crystal & space group & system & functional & result \\
\hline
Zn2Al2O5 & P63/mmc & -3% biaxial strain in the (10-10) plane, other dimensions held & DFT-PBEsol & mean nearest-neighbor separation 1.870 Å; shortest Zn–neighbor distance in the first coordination shell 1.901 Å; first-shell Zn bond distance (max.) 1.912 Å \\
Hf3ZrS3Se5 & P3m1, #156 & (0001)-plane biaxial strain: +3.6%, cell clamped out of plane & PBE+D3(BJ) & mean nearest-neighbor separation 2.636 Å; shortest Se–neighbor distance in the first coordination shell 2.702 Å; first-shell Se bond distance (max.) 2.704 Å \\
NbTi3O8 & C222, #21 & +4.5% shear deformation between [100] and [010] & DFT-PBE & mean nearest-neighbor separation 1.962 Å; shortest Ti–neighbor distance in the first coordination shell 1.937 Å; first-shell Ti bond distance (max.) 2.022 Å \\
Sn2OF2 & C2/m, #12 & (100)-plane biaxial strain: +1.6%, cell clamped out of plane & rev-vdW-DF2 & mean nearest-neighbor separation 2.136 Å; shortest O–neighbor distance in the first coordination shell 2.084 Å; first-shell O bond distance (max.) 2.129 Å \\
HfSn3O8 & Pmm2, #25 & constrained to the HfZr3O8 lattice & DFT-PBE & mean nearest-neighbor separation 2.053 Å; mean bond length between the Sn site and its 4 nearest neighbours 2.061 Å \\
LaTiTaO6 & Pna21 & -2.25% biaxial strain in the (001) plane, other dimensions held & DFT-PBE & mean nearest-neighbor separation 1.971 Å; shortest O–neighbor distance in the first coordination shell 1.853 Å; first-shell O bond distance (max.) 2.134 Å \\
antimony(III) selenide & - & two-dimensional structure, biaxially strained in plane by +4% & DFT-PBEsol & mean nearest-neighbor separation 2.686 Å; vertical height h between the lowest and highest atoms 5.617 Å; shortest Sb–neighbor distance in the first coordination shell 2.589 Å; first-shell Sb bond distance (max.) 3.082 Å \\
ordered Hf0.25Zr0.75N & P4/mmm, #123 & (001)-plane biaxial strain: +2.4%, cell clamped out of plane & DFT-PBE & mean nearest-neighbor separation 2.276 Å; shortest Hf–neighbor distance in the first coordination shell 2.254 Å; first-shell Hf bond distance (max.) 2.347 Å \\
ZrBr4 & P2/c & +3% biaxial strain in the (001) plane, other dimensions held & r2SCAN+D3(BJ) & mean nearest-neighbor separation 2.553 Å; shortest Br–neighbor distance in the first coordination shell 2.482 Å; first-shell Br bond distance (max.) 2.836 Å \\
Si2CGe & P3m1, #156 & uniaxial [0001] strain of -2.25%, laterally clamped & DFT-PBE & mean nearest-neighbor separation 2.049 Å; shortest Si–neighbor distance in the first coordination shell 1.879 Å; first-shell Si bond distance (max.) 2.328 Å \\
Al2PbSnO6 & Pmm2, #25 & constrained to the Sc2PbSnO6 lattice & DFT-PBEsol & mean nearest-neighbor separation 1.945 Å; mean bond length between the Al site and its 6 nearest neighbours 2.161 Å \\
Pb2ZnI6 & P3m1, #156 & constrained to the Pb2CdI6 lattice & PBE+D3(BJ) & mean nearest-neighbor separation 3.138 Å; mean bond length between the Zn site and its 6 nearest neighbours 2.964 Å \\